| formula | symmetry | case | method | cell parameter along the c axis [angstrom] | volumetric mass density [g cm⁻³] | average nearest-neighbor distance [angstrom] | shortest bond length from Ta to its first coordination sphere [angstrom] | distance from tantalum to the furthest atom in its first coordination sphere [angstrom] | average transverse strain [%] |
|---|---|---|---|---|---|---|---|---|---|
| TaMoN2 | P-6 | +3% uniaxial strain along [11-20] | PBEsol | 5.708 | 11.42 | 2.058 | 2.126 | 2.171 | -0.969 |